## HgInBF4 (space group C2/m)
r2SCAN+rVV10 shifted to the HSE06 gap results
refractive index extrapolated to infinite wavelength: 2.38
high-frequency dielectric constant: 5.64
RI at 589 nm: 3.00
birefringence Δn at long wavelengths: 0.780
birefringence value (Δn) at λ = 589 nm: 1.700
lowest photon energy with direct absorption coefficient α_dir ≥ 1 μm⁻¹: 2.18 eV

## CsBaB3O6 (space group P321)
HSE06 hybrid DFT results
computed E_g: 5.7 eV

## VFe4Rh (space group Cmmm)
r2SCAN meta-GGA results
saturation magnetic polarisation J_s: 1.47 T
spin polarization of the density of states at the Fermi level: -21 %

## Y2RuZn6 (space group P-3m1, #164)
r2SCAN meta-GGA results
bare plasma frequency ω_pl: 3.46 eV
root-mean-square Fermi velocity: 3.77 ×10⁵ m/s
ρλ: 17.2 ×10⁻¹⁶ Ω m²
ω_p,min: 3.41 eV
maximum plasma frequency: 3.57 eV
resistivity scaling figure of merit ρλ for the best axis: 15.9 ×10⁻¹⁶ Ω m²